Crystal, Symmetry, Functional, Remark, Result, measured
Al2 Mo1 Zn1, I4/mmm, r2SCAN meta-GGA, -, magnetic moment per atom 0.0 μB/atom, -
rhombohedral CdCN2(01-12) deposited on tetragonal Ba4As2O(001), -, r2SCAN+rVV10, -, work of separation W_sep 0.924 J/m^2; shortest film–substrate distance 2.64 Å; interface dipole 1.61 eV, -
tetragonal BaHI(001) deposited on tetragonal CuInS2(110), -, r2SCAN+rVV10, -, work of separation W_sep 0.217 J/m^2; shortest film–substrate distance 3.04 Å; interface dipole -0.578 eV, -
TaN(11-20) (P-6m2) deposited on tetragonal AgAlTe2(101), -, r2SCAN+rVV10, -, shortest film–substrate distance 1.90 Å; interface dipole -0.0370 eV, -
rhombohedral Bi2Se3(0001)/orthorhombic NaAlF4(010) interface, -, r2SCAN+rVV10 with HSE06 band edges, -, hole barrier from Bi2Se3 into NaAlF4 4.07 eV; electron barrier from NaAlF4 into Bi2Se3 -5.00 eV, -
Pm-3m HfRu(111) on P63/mmc TlInS2(0001), -, r2SCAN+rVV10, this method failed a lab check: work of separation, work of separation W_sep 1.44 J/m^2, -
junction between Zn0.6875Cd0.3125Se and Hg0.125Zn0.5625Cd0.1875Mg0.125Se (substrate: Zn0.75Cd0.25Se(001)), -, HSE06 + SOC, -, electron barrier from Zn0.6875Cd0.3125Se into Hg0.125Zn0.5625Cd0.1875Mg0.125Se -0.152 eV; hole barrier from Zn0.6875Cd0.3125Se into Hg0.125Zn0.5625Cd0.1875Mg0.125Se -0.0208 eV; computed energy gap of Zn0.6875Cd0.3125Se 1.91 eV; computed energy gap of Hg0.125Zn0.5625Cd0.1875Mg0.125Se 1.74 eV, -
trigonal Pr2O2Se(0001) deposited on cubic InP(111)B, -, r2SCAN+rVV10, -, work of separation W_sep 0.959 J/m^2; shortest film–substrate distance 2.02 Å; interface dipole -0.237 eV, -
a-Hf0.9Be0.1O1.9 on top of 4H-SiC, -, r2SCAN meta-GGA, a learned potential made the glass, insulator density 8.68 g/cm3; ε_∞ of the gate dielectric 4.07, -
LaSi, Cmcm, r2SCAN meta-GGA, -, ρ 5.35 g/cm3; E_hull (compound itself excluded from the hull) -32 meV/atom; atomization energy per atom 5.11 eV per atom; N(E_F) 0.46 per eV per atom, "LaSi (orthorhombic, Pnma): density = 5.386 g/cm³ (X-ray density)"
cubic Si(110)/rhombohedral B6P(01-12) interface, -, r2SCAN+rVV10 with HSE06 band edges, -, hole barrier from Si into B6P 1.52 eV; electron barrier from B6P into Si -0.564 eV, -
"cubic ZnSe(100) deposited on orthorhombic Sr3P4(100), fit 3", -, r2SCAN+rVV10, -, shortest film–substrate distance 2.26 Å, -